Computed values

the gas-phase reaction SnMe3(vinyl) → SnHMe3 + C2H2 was studied in transition-state theory on PBE0-D3(BJ) (remark: not checked against measurements), where its log10 k∞ (s⁻¹) at 200 °C equals -22.0, its log10 k∞ (s⁻¹) at 300 °C equals -15.8 and its log10 k∞ (s⁻¹) at 400 °C equals -11.4.
Within transition-state theory on r2SCAN-D4//ωB97M-V, the gas-phase reaction Nb(OtBu)5 → Nb(OH)(OtBu)4 + Me2C=CH2 (remark: not checked against measurements) is found to have a log10 k∞ (s⁻¹) at 200 °C of -6.8, a log10 k∞ (s⁻¹) at 300 °C of -3.2 and a log10 k∞ (s⁻¹) at 400 °C of -0.6.
the gas-phase reaction PH2(vinyl) → PH3 + C2H2 was studied in transition-state theory on r2SCAN-D4//PBE0-D3(BJ) (remark: not checked against measurements), where its log10 k∞ (s⁻¹) at 200 °C equals -21.0, its log10 k∞ (s⁻¹) at 300 °C equals -15.0 and its log10 k∞ (s⁻¹) at 400 °C equals -10.8.
Within transition-state theory on PBE0-D3(BJ), the gas-phase reaction TiCpH(NMe2)2 → TiCp(NMe2) + HNMe2 (remark: not checked against measurements; the saddle lies below the separated products; the products need a change of spin) is found to have a log10 k∞ (s⁻¹) at 200 °C of -4.4, a log10 k∞ (s⁻¹) at 300 °C of -1.3 and a log10 k∞ (s⁻¹) at 400 °C of 0.9.
the gas-phase reaction TiCl3(NEtMe) → TiCl3(NHMe) + C2H4 was studied in transition-state theory on CCSD(T)//PBE0-D3(BJ) (remark: not checked against measurements), where its log10 k∞ (s⁻¹) at 200 °C equals -19.3, its log10 k∞ (s⁻¹) at 300 °C equals -13.5 and its log10 k∞ (s⁻¹) at 400 °C equals -9.4.
Within transition-state theory on PBE0-D3(BJ), the gas-phase reaction V(OMe)4 → VH(OMe)3 + HCHO (remark: not checked against measurements; the saddle lies below the separated products) is found to have a log10 k∞ (s⁻¹) at 200 °C of -11.9, a log10 k∞ (s⁻¹) at 300 °C of -7.4 and a log10 k∞ (s⁻¹) at 400 °C of -4.2.
Within transition-state theory on CCSD(T)//PBE0-D3(BJ), the gas-phase reaction Sb(NMe2)3 → SbH(NMe2)2 + MeN=CH2 (remark: not checked against measurements) is found to have a log10 k∞ (s⁻¹) at 200 °C of -13.0, a log10 k∞ (s⁻¹) at 300 °C of -8.3 and a log10 k∞ (s⁻¹) at 400 °C of -5.1.
Within transition-state theory on CCSD(T)//PBE0-D3(BJ), the gas-phase reaction SbH2(OtBu) → SbH + tBuOH (remark: not checked against measurements; the products need a change of spin) is found to have a log10 k∞ (s⁻¹) at 200 °C of -7.6, a log10 k∞ (s⁻¹) at 300 °C of -3.9 and a log10 k∞ (s⁻¹) at 400 °C of -1.3.
Within transition-state theory on ωB97M-V//PBE0-D3(BJ), the gas-phase reaction Zr(OMe)3(OEt) → Zr(OH)(OMe)3 + C2H4 (remark: not checked against measurements) is found to have a log10 k∞ (s⁻¹) at 200 °C of -16.9, a log10 k∞ (s⁻¹) at 300 °C of -11.4 and a log10 k∞ (s⁻¹) at 400 °C of -7.6.
Within transition-state theory on CCSD(T)//PBE0-D3(BJ), the gas-phase reaction GeH3(OH) → GeH2 + H2O (remark: not checked against measurements) is found to have a log10 k∞ (s⁻¹) at 200 °C of -13.7, a log10 k∞ (s⁻¹) at 300 °C of -8.9 and a log10 k∞ (s⁻¹) at 400 °C of -5.6.
the gas-phase reaction WO(OiPr)4 → WO(OH)(OiPr)3 + propene was studied in transition-state theory on ωB97M-V//PBE0-D3(BJ) (remark: not checked against measurements), where its log10 k∞ (s⁻¹) at 200 °C equals -10.9, its log10 k∞ (s⁻¹) at 300 °C equals -6.6 and its log10 k∞ (s⁻¹) at 400 °C equals -3.6.
the gas-phase reaction InH2(NEt2) → InH3 + EtN=CHMe was studied in transition-state theory on r2SCAN-D4//PBE0-D3(BJ) (remark: not checked against measurements), where its log10 k∞ (s⁻¹) at 200 °C equals 0.6, its log10 k∞ (s⁻¹) at 300 °C equals 2.8 and its log10 k∞ (s⁻¹) at 400 °C equals 4.4.